Simulation summary

GaB3P4 (space group P-43m) was studied in LDA (remark: doubtful: it includes the strain energy of another functional's geometry), where its alloy formation enthalpy from the F$\bar{4}$3m parent compounds GaP and BP equals 204.5 meV/atom.